First-principles data

[r2SCAN+rVV10] Ce:HfO₂ in the non-polar Pbcn phase, 6.25% Ce on cation sites, zero stress, one Hf₃₀Ce₂O₆₄ special quasirandom structure (SQS): volume per cation = 36.77 Å3
[r2SCAN+rVV10] Mg-Si co-doped wurtzite Al₀.₇₅Sc₀.₂₅N with 4.17% Mg and 4.17% Si on the cation sites, zero stress, one Al₃₂Sc₁₂Si₂Mg₂N₄₈ special quasirandom structure (SQS): volume per cation = 22.48 Å3, axial ratio c/a = 1.550, internal parameter u averaged over the cell = 0.3915
[r2SCAN+rVV10] tetragonal P42/nmc ZrO₂ supercell with substitutional Si clustered on adjacent positions making up 12.5% of the cation sublattice, fully relaxed Zr₂₈Si₄O₆₄ supercell (remark: the tetragonal cell is distorted, and is tetragonal only on average): volume per cation = 33.00 Å3
[r2SCAN+rVV10] wurtzite GaN alloyed with Be at 2.08% of the metal sites and O at 2.08% of the non-metal sites, no applied stress, one quasirandom Ga₄₇BeN₄₇O supercell, single-domain homogeneous reversal by way of the h-BN-type structure: cell volume per cation at the saddle point = 22.14 Å3, lattice parameter ratio c/a of the transition-state structure = 1.437, calculated VBM–CBM gap (at the transition state) = 1.91 eV